Simulation summary

Task: estimate the rev-vdW-DF2 result for one iron atom adsorbed on a 1T-phase SnS<sub>2</sub> monolayer (remark: the same calculation in r2SCAN+rVV10 missed its lab check on barriers).
Answer: lowest hopping diffusion barrier 0.964 eV

Q: What does rev-vdW-DF2 give for the Al-terminated NiAl(100) surface with one Al atom at 5.7 Å depth replaced by Ir (remark: this method missed its lab check on pure metals; the clean slab may be magnetic)?
A: The substitutional energy of Ir at the Al site (μ_Ir and μ_Al from the pure solids) is 1.41 eV.

Task: estimate the r2SCAN meta-GGA result for Se replacing O (Se<sub>O</sub>) in zircon-type ZrSiO<sub>4</sub> (remark: this charge state isn't settled).
Answer: shortest Se–Zr bond length, q = -2 2.44 Å and magnitude of the Se displacement from its lattice site for defect charge -2 0.32 Å

Task: estimate the rev-vdW-DF2 result for HCOO adsorbed on Mo(110) precovered with 7.1 CO per nm² (1.12 nm² cell).
Answer: shortest O-Mo distance (adsorbate O, surface Mo) 2.08 Å, internal O-C bond length of the adsorbate 1.27 Å and internal C-H bond length of the adsorbate 1.10 Å

Task: estimate the harmonic transition-state theory on optB88-vdW//rev-vdW-DF2 result for the reaction Ru(dmpd)2* → Ru(dmpd)* + dmpd* on Ru(0001) precovered with 0.6 dmpd per nm² (1.59 nm² cell, dmpd: 2,4-dimethylpentadienyl) (remark: the same calculation in rev-vdW-DF2 missed its lab check on clean surfaces' barriers; the path may rise further; only an estimate, as no saddle converged; may be too fast, as any rise to the separated fragments isn't counted).
Answer: log10 of the forward rate constant in s⁻¹ at 200 °C 2.6, log10 of the forward rate constant in s⁻¹ at 300 °C 4.5 and log10 of the forward rate constant in s⁻¹ at 400 °C 5.9

Task: estimate the PBE0-D3(BJ)/SMD//B3LYP-D4 result for the aqueous cleavage of the Ge-O bond of GeH(SiH3)2-OH (a cluster model of SiGe) by HF (3 further explicit waters, etchant at 1 mol/L, associative path) (remark: this method missed its lab check; the change with temperature is unreliable).
Answer: log10 of the per-bond transition state theory rate in s⁻¹ at 80 °C in 1 M etchant 2.2

Task: estimate the HSE06-D3(BJ)//r²SCAN+rVV10 result for the reaction Zn(C2H5)2(g) → ZnC2H5* + C2H5* (dissociative adsorption; ZnC2H5 goes to the As atom and C2H5 to the Al atom) at two bonded surface atoms (bare Al and bare As) on AlAs(110) (clean surface) (periodic cell with a 1.36 nm² cross section) (remark: not checked against measurements).
Answer: energy of adsorption of the unreacted species (exothermic taken as negative) -1.55 eV and ΔE from reactants at infinite separation to product -1.99 eV

Q: What does HSE06 on r²SCAN geometries give for an O atom (bonded to 2 In and 1 Ga; 3.45 Å from the defect) at interstitial H (charge -1; as H on metal; nearest metals Ga at 1.5 Å, Ga at 2.8 Å, Ga at 3.0 Å, Ga at 3.3 Å and In at 3.4 Å) in indium gallium oxide (amorphous, 1 In per 2 Ga) (remark: such values missed their lab check; a learned potential made the glass; usually not the lowest form at this charge)?
A: The ¹⁷O quadrupolar coupling constant C_Q is 6.48 MHz.

Task: estimate the r²SCAN+rVV10//rev-vdW-DF2 result for AlH(CH<sub>3</sub>)F on Al/Ru-terminated RuAl(110) (remark: the same calculation in rev-vdW-DF2 missed its lab check; some starts fell apart, so it may be short-lived; the slab's lower magnetic state isn't used).
Answer: surface binding energy of the adsorbate, E<sub>b</sub> (negative if bound) -3.13 eV and formation energy relative to Al(s), CH<sub>4</sub>(g), HF(g) and H<sub>2</sub>(g) -3.30 eV

Q: What does DFT-LDA give for rocksalt-structured GaN with 4.17% of its cation sites taken by Li and 8.33% by Ti (relaxed lattice parameters and positions (zero stress), one Ga<sub>42</sub>Ti<sub>4</sub>Li<sub>2</sub>N<sub>48</sub> SQS, no configurational averaging) (remark: the same calculation in r2SCAN+rVV10 missed its lab check)?
A: The energy difference from the wurtzite phase, E − E<sub>wurtzite</sub> is 670.7 meV per formula unit.

Task: estimate the r2SCAN meta-GGA result for an O atom (bonded to 2 Ga and 1 Zn; 3.70 Å from the defect) at two interstitial H from a split H2 (charge 0; as one H on metal and a hydroxyl; the metals nearest to either H are Zn at 1.6 Å, Ga at 2.4 Å, Zn at 2.5 Å, Ga at 2.6 Å and Zn at 2.7 Å) in low-density amorphous InGaZnO<sub>4</sub> (5.53 g/cm³) (remark: not checked against measurements; a learned potential made the glass; with the core hole its sign may differ).
Answer: O 1s binding energy shift without final-state effects, relative to the O average in the defect-free film -0.24 eV and initial-state ΔBE(O 1s) vs. the same atom without the defect 0.16 eV

Task: estimate the ωB97X-D3(BJ) result for gaseous RhH(Me-amd)F(CO) (Me-amd: N,N'-dimethylacetamidinate).
Answer: permanent electric dipole moment (μ) 6.06 D

Q: What does rev-vdW-DF2 give for the reaction Mo(N(CH3)2)4* → Mo(CH3NCH2)(N(CH3)2)3* + H* on Si-terminated tetragonal MoSi2(112) precovered with 3.6 N(CH3)2 per nm² (simulation cell of 1.65 nm² in the surface plane) (remark: this method missed its lab check on clean surfaces' barriers)?
A: The activation barrier relative to the adsorbed reactant is 1.04 eV and the transition-state energy relative to the gas-phase reactant is 0.30 eV.

Q: What does HSE06 hybrid DFT give for Sb on C's site in C (space group Fd-3m) (charge 0, spin 1/2, about C3v symmetry, nucleus: C with 4 C at 1.54 to 1.55 Å, 6.13 Å from the atom with the most spin) (remark: the cell is far too small for this state)?
A: The isotropic ¹³C hyperfine coupling constant is 36.0 MHz, the axial component b of the carbon-13 hyperfine tensor (A∥ = a + 2b) is 0.03 MHz, the ∫(ρ↑ − ρ↓) dV over the atom's Voronoi cell is 0.006 electrons, the N<sub>s</sub>↑ − N<sub>s</sub>↓ in the atom's PAW sphere is 0.004 electrons and the net p-electron spin within the atom's projector augmented-wave sphere is 0.001 electrons.

Q: What does GGA-PBEsol give for the band of the skeletal bend at O bonded to C and Hf (mixed with the skeletal bend at Hf bonded to five O; rock of CH3 bonded to C; 2 modes per cell) at the reacting site after the step O-H* + Hf(OEt)4 → O-Hf(OEt)3* + EtOH on α-cristobalite SiO2(101) with 4.9 single silanols per nm² (1.6 nm² cell) (remark: such values missed their lab check in r2SCAN+rVV10; the product may have lower forms)?
A: The intensity-weighted harmonic frequency ΣI_iω_i/ΣI_i is 398 1/cm.

Q: What does r2SCAN meta-GGA give for a Zn atom (neighbours O at 1.95, 1.97, 2.06 and 2.12 Å; nearest metal Ga at 2.84 Å; 3.94 Å from the defect) at an O vacancy (charge +2; the missing O was bonded to 3 Ga; nearest metals Ga at 2.5 Å, Ga at 3.3 Å, Zn at 3.3 Å, Zn at 3.4 Å and Ga at 3.5 Å) in amorphous Ga-Zn oxide (Ga:Zn = 2:1) (remark: not checked against measurements; a learned potential made the glass; includes a lasting rearrangement of the glass; without the cell's charged background, about 0.2 eV higher per unit of positive charge; with the core hole its sign may differ)?
A: The Zn 1s binding energy shift without final-state effects, relative to the Zn average in the defect-free film is 0.68 eV and the initial-state ΔBE(Zn 1s) vs. the same atom without the defect is 0.50 eV.